First-principles data

- Y2CrFe3Co2C2 in Fmmm: DFT (r2SCAN) (remark: doubtful: the cell isn't fully relaxed) ΔE_f 0.11 eV per atom
- CaGeO3 perovskite in Pnma, Pd substituting for Ca, 1 in 8: DFT (r2SCAN) substitution energy E_sub 7.90 eV